We ran B3LYP-D4/C-PCM with 12 explicit outer waters on [Ce(C2H5NO2)2(OH)2(H2O)4]²⁺ in aqueous solution (dodecahedral, singlet, ligand bound by 2 carboxyl O, protonated at amine N ×2; ligand, in any protonation state: glycinate) and found that its average bond distance between Ce and the carboxyl O of the ligand is 2.374 Å, its mean bond length ⟨Ce–OH⟩ is 2.157 Å, its d_avg(Ce–OH₂) is 2.609 Å, its hydrogen-bond number NHB (donor: solute, acceptor: outer waters) is 8 and its count of accepted hydrogen bonds from outer-sphere water is 5.